| Compound | Space group | Case | Method | Average volume per atom [Å^3/atom] |
|---|---|---|---|---|
| Ba₂TaSnO₆ | P4/mmm | +1.5% axial strain in the [110] direction | HSE06 | 14.6 |